Simulation summary

[scalar-relativistic ωB97M-V] two-atom system of uncharged Mg and Ba in free space, pair energy minus the sum of the isolated-atom energies, lowest state found (remark: not checked against measurements): interatomic potential at 0.5 Å = 1244.0 eV, interatomic potential at 0.6 Å = 740.1 eV, interatomic potential at 0.7 Å = 453.9 eV, interatomic potential at 0.8 Å = 283.2 eV, interatomic potential at 0.9 Å = 184.4 eV, interatomic potential at 1 Å = 126.3 eV
[scalar-relativistic PBE0] two-atom system of uncharged B and La in free space, pair energy minus the sum of the isolated-atom energies, lowest state found (remark: not checked against measurements): interatomic potential at 1.6 Å = 0.748 eV, interatomic potential at 1.8 Å = -1.734 eV, interatomic potential at 2 Å = -2.554 eV
[scalar-relativistic ωB97M-V] two-atom system of uncharged Zr and I in free space, pair energy minus the sum of the isolated-atom energies, lowest state found (remark: not checked against measurements): interatomic potential at 2.4 Å = -2.796 eV
[scalar-relativistic CCSD(T)] two-atom system of uncharged P and Ru in free space, pair energy minus the sum of the isolated-atom energies, lowest state found (remark: not checked against measurements): interatomic potential at 0.2 Å = 11801.2 eV, interatomic potential at 0.25 Å = 7229.2 eV, interatomic potential at 0.3 Å = 4756.1 eV, interatomic potential at 0.35 Å = 3316.4 eV, interatomic potential at 0.4 Å = 2353.1 eV, interatomic potential at 0.45 Å = 1677.5 eV
[scalar-relativistic CCSD(T)] two-atom system of uncharged Cl and Ir in free space, pair energy minus the sum of the isolated-atom energies, lowest state found (remark: not checked against measurements; lacks spin-orbit coupling, which matters here): interatomic potential at 1 Å = 131.5 eV, interatomic potential at 1.1 Å = 80.32 eV, interatomic potential at 1.2 Å = 49.00 eV, interatomic potential at 1.3 Å = 29.35 eV, interatomic potential at 1.4 Å = 16.81 eV, interatomic potential at 1.5 Å = 8.784 eV
[scalar-relativistic CCSD(T)] two-atom system of uncharged B and Ir in free space, pair energy minus the sum of the isolated-atom energies, lowest state found (remark: not checked against measurements): interatomic potential at 0.2 Å = 6115.2 eV, interatomic potential at 0.25 Å = 3740.9 eV, interatomic potential at 0.3 Å = 2449.6 eV, interatomic potential at 0.35 Å = 1660.4 eV, interatomic potential at 0.4 Å = 1152.4 eV, interatomic potential at 0.45 Å = 819.8 eV
[scalar-relativistic CCSD(T)] two-atom system of uncharged Na and Y in free space, pair energy minus the sum of the isolated-atom energies, lowest state found (remark: not checked against measurements): interatomic potential at 1.3 Å = 28.96 eV, interatomic potential at 1.4 Å = 20.54 eV, interatomic potential at 1.5 Å = 14.48 eV, interatomic potential at 1.6 Å = 10.20 eV, interatomic potential at 1.8 Å = 5.296 eV, interatomic potential at 2 Å = 2.927 eV
[scalar-relativistic CCSD(T)] two-atom system of uncharged Ne and Co in free space, pair energy minus the sum of the isolated-atom energies, lowest state found (remark: not checked against measurements; less sure, as one determinant describes the pair poorly): interatomic potential at 1.6 Å = 3.034 eV, interatomic potential at 1.8 Å = 1.612 eV
[scalar-relativistic ωB97M-V] two-atom system of uncharged Ti and Cd in free space, pair energy minus the sum of the isolated-atom energies, lowest state found (remark: not checked against measurements; the basis may hold a barely bound electron too tightly): interatomic potential at 0.25 Å = 10814.1 eV
[scalar-relativistic CCSD(T)] an isolated pair of neutral N and Ta atoms, lowest electronic state found, relative to the separate atoms (remark: not checked against measurements): interatomic potential at 0.2 Å = 8079.3 eV, interatomic potential at 0.25 Å = 4922.9 eV, interatomic potential at 0.3 Å = 3203.1 eV, interatomic potential at 0.35 Å = 2150.5 eV, interatomic potential at 0.4 Å = 1480.1 eV, interatomic potential at 0.45 Å = 1047.6 eV
[scalar-relativistic ωB97M-V] two-atom system of uncharged P and Pb in free space, pair energy minus the sum of the isolated-atom energies, lowest state found (remark: not checked against measurements): interatomic potential at 0.3 Å = 7294.5 eV, interatomic potential at 0.35 Å = 4932.4 eV, interatomic potential at 0.4 Å = 3444.6 eV, interatomic potential at 0.45 Å = 2458.1 eV, interatomic potential at 0.5 Å = 1793.2 eV, interatomic potential at 0.6 Å = 1018.7 eV
[scalar-relativistic MP2] an isolated pair of neutral Ar and Pb atoms, lowest electronic state found, relative to the separate atoms (remark: not checked against measurements): interatomic potential at 0.9 Å = 277.0 eV